Calculated properties

With r²SCAN + spin-orbit coupling, we obtain for YNi11Si [C2/m] a magnetic anisotropy energy density of 0.077 MJ/m³ and a magnetic anisotropy energy (MAE) of 0.0074 meV per magnetic atom.

Calculations on the 2D heterostructure tungsten disulfide/bismuth tellurochloride with r²SCAN+rVV10 (remark: unreliable, as it has next to no gap) yield a potential step due to the interface dipole of 0.003 eV.

With r²SCAN+U shifted to the HSE06 gap, we obtain for ZnTiMo(PO4)3 [R3c] a refractive index in the long-wavelength limit of 1.92 and an index of refraction n for 589 nm light of 1.50.

With r²SCAN + spin-orbit coupling, we obtain for Ni5Rh2Pt5 [C2/m] a local orbital moment on Rh with [0.24 0 1] as the spin quantisation axis of 0.073 Bohr magnetons and a Rh orbital moment for magnetization along the b axis of 0.050 Bohr magnetons.

Calculations on the As self-interstitial in CuAu-ordered GaAs0.5P0.5 with r²SCAN with HSE06 band edges yield a ZPL energy for hole capture by the -1 charge state of 0.96 eV, a Franck-Condon shift dFC for capture of a hole by a center of charge -1 of 0.25 eV, an avg. phonon energy (h⁺ capture at q = -1) of 31 meV, a luminescence peak if a centre of charge -1 captures a hole radiatively of 0.71 eV and a photoluminescence linewidth at room temperature for recombination of a valence-band hole with the defect in charge state -1 of 0.28 eV.

Calculations on AgCuPS4 [I-4] with r2SCAN meta-GGA yield a square root of the c-axis mean-square displacement (MSD) of Ag at 298 K of 0.240 angstrom, an rms vibrational amplitude of silver in a direction perpendicular to c at 298 K of 0.132 angstrom, a square root of the c-axis mean-square displacement (MSD) of Cu at 298 K of 0.154 angstrom, an rms vibrational amplitude of copper in a direction perpendicular to c at 298 K of 0.123 angstrom, a square root of the c-axis mean-square displacement (MSD) of P at 298 K of 0.108 angstrom and an rms vibrational amplitude of phosphorus in a direction perpendicular to c at 298 K of 0.109 angstrom.

Calculations on skutterudite iridium triarsenide with GW (G0W0@r²SCAN) yield a calculated E_gap of 0.65 eV.

Calculations on Ti2Pd3Al [P2/m] with r2SCAN meta-GGA yield a 3d orbital population per Ti atom (occupied states) of 2.8, a mean energy of the filled titanium 3d states measured from the Fermi level of -1.89 eV, a 4d orbital population per Pd atom (occupied states) of 9.3, a mean energy of the filled palladium 4d states measured from the Fermi level of -3.95 eV, a 3p orbital population per Al atom (occupied states) of 2.4 and a mean energy of the filled aluminum 3p states measured from the Fermi level of -3.71 eV.